DFT results

Calculations on the etch step (*NH)(*O)2SiF + H2O(g) → (*NH)(*O)SiF(OH) + *OH (H2O breaking the Si-O back bond; NH in place of one of the site's O neighbours) on hydroxylated α-cristobalite SiO₂(101) (4.9 OH/nm², single silanols) (1.63 nm² cell) with HSE06-D3(BJ)//r2SCAN+rVV10 with a ωB97M-V cluster correction (remark: r2SCAN+rVV10 missed its lab check on barriers; a higher saddle may lie on the way) yield an activation barrier relative to the adsorbed reactants of 1.88 eV, a transition-state energy relative to the separated reactants of 1.23 eV and a reverse barrier height of 1.22 eV.

Calculations on the etch step (*Si)2GeF2 → the surface without it + GeF2(g) (GeF2 leaving; once the site has reacted with 1 F2) on Si0.5Ge0.5(100)-(2×1), with one F on each dimer atom (at a site where one Ge atom starts bonded to F at 1.72, F at 1.77, Si at 2.39, Si at 2.40 Å, 1.22 nm² cell) with rev-vdW-DF2//r2SCAN+rVV10 (remark: r2SCAN+rVV10 missed its lab check on barriers; one random arrangement of the alloy) yield a kinetic barrier of 1.74 eV, a reverse barrier from an intermediate of 1.59 eV and an effective barrier including desorption, defined as the largest rise from any state to a later state of 1.79 eV.

With HSE06-D3(BJ)//r2SCAN+rVV10, we obtain for the reaction N-H* + SiH(NMe2)3 → N-Si(NMe2)3* + H2 (first ligand exchange) on β-phase Si₃N₄(0001) with surface group densities of 6.0 nm⁻² (NH₂) and 6.0 nm⁻² (NH) (1.50 nm² cell) (remark: r2SCAN+rVV10 missed its lab check on barriers) an activation barrier relative to the adsorbed state of 1.95 eV, a transition-state energy relative to the separated reactants of 1.26 eV and a reverse activation energy from the adsorbed products of 1.48 eV.

Calculations on the etch step CCl4(g) → CCl3 (near the surface, with no covalent bond to it) + Cl (on 1 Al), where the CCl3 is held as a cation (CCl4 breaking its C-Cl bond) on bare α-Al2O3(0001) (1.37 nm² cell) with HSE06-D3(BJ)//r2SCAN+rVV10 (remark: not checked against measurements) yield an activation barrier relative to the adsorbed state of 0.46 eV, a transition-state energy relative to the separated reactants of -0.38 eV and a largest cumulative energy rise between any state and a later one on the reaction pathway of 0.46 eV.

With ωB97M-V//r2SCAN+rVV10 with a CCSD(T) cluster correction, we obtain for the etch step (*Si)2(*SiH)SiF + HCl(g) → (*Si)2SiClF + *SiH2 (HCl breaking the Si-Si dimer bond) on (2×1)-reconstructed Si(100) carrying one H on every dimer atom (1.18 nm² cell) (remark: r2SCAN+rVV10 missed its lab check on barriers) an activation barrier relative to the adsorbed state of 1.63 eV, a transition-state energy relative to the separated reactants of 1.40 eV, an activation energy of the reverse reaction of 2.53 eV and a largest cumulative energy rise between any state and a later one on the reaction pathway of 1.63 eV.

Calculations on the etch step NF3(g) → F (on 1 Ti) + NF2 (on 1 Ti) (NF3 breaking its N-F bond) on clean TiC(100) (1.21 nm² cell) with RPBE//r2SCAN+rVV10 (remark: not checked against measurements; a structure isn't fully relaxed; the path was followed in a higher electronic state) yield an activation barrier relative to the adsorbed state of 0.10 eV, a transition-state energy relative to the separated reactants of 0.27 eV, an activation energy of the reverse reaction of 1.60 eV and a largest cumulative energy rise between any state and a later one on the reaction pathway of 0.27 eV.

With r2SCAN+rVV10, we obtain for the reaction SiMe3(NMe2) → C5H14NSi* + H* (by C-H scission; SiMe3(NMe2) = (dimethylamino)trimethylsilane) on bare (0001) face of ruthenium (1.01 nm² cell) (remark: this method missed its lab check on barriers) an activation energy from the adsorbed state of 0.30 eV and a transition-state energy relative to the separated reactants of -1.16 eV.

Calculations on the reaction BuPO3H2 → O2P(OH)Bu* + H* (by O-H scission; BuPO3H2 = butylphosphonic acid) on disordered RuO₂ layer on Ru(0001), with 3.8 OH per nm² (a model of ruthenium's native oxide) (1.57 nm² cell) with RPBE//r2SCAN+rVV10 (remark: r2SCAN+rVV10 missed its lab check on barriers; a lower path may exist; a lower, reacted state exists; a structure isn't fully relaxed; its electronic state is in doubt; one patch of a glass that a learned potential made) yield an activation energy from the adsorbed state of 0.68 eV.

Calculations on the reaction Zr(NMe2)4 → Zr(NMe2)3* + NMe2* (Zr(NMe2)4 = tetrakis(dimethylamido)zirconium) on bare (111) face of copper (0.88 nm² cell) with RPBE//r2SCAN+rVV10 (remark: r2SCAN+rVV10 missed its lab check on barriers; crowded by its periodic images) yield an activation energy from the adsorbed state of 0.60 eV and a transition-state energy relative to the separated reactants of 2.14 eV.

Calculations on the reaction RuCp2 → Ru(C5H5)* + C5H5* (RuCp2 = bis(cyclopentadienyl)ruthenium) on bare (110) face of molybdenum (1.12 nm² cell) with r2SCAN+rVV10 (remark: this method missed its lab check on barriers; a higher saddle may lie on the way; crowded by its periodic images; the adsorbed molecule has a nearly broken bond) yield an activation energy from the adsorbed state of 1.03 eV.

Calculations on the reaction O-H* + MoO2Cl2 → O-MoOCl2(OH)* on amorphous TiO₂ with 4.1 OH per 100 Å² of surface (1.46 nm² cell) with HSE06-D3(BJ)//r2SCAN+rVV10 (remark: r2SCAN+rVV10 missed its lab check on barriers; a lower path may exist; one patch of a glass that a learned potential made) yield an activation energy from the adsorbed state of 1.40 eV and a transition-state energy relative to the separated reactants of -0.02 eV.

With rev-vdW-DF2//r2SCAN+rVV10, we obtain for the reaction HfCp(NMe2)3 → Hf(NMe2)3* + C5H5* (HfCp(NMe2)3 = (cyclopentadienyl)tris(dimethylamido)hafnium) on bare (110) face of tungsten (1.13 nm² cell) (remark: r2SCAN+rVV10 missed its lab check on barriers; a higher saddle may lie on the way; crowded by its periodic images; the adsorbed molecule has a nearly broken bond; the saddle may be that of another motion) an activation energy from the adsorbed state of 1.25 eV.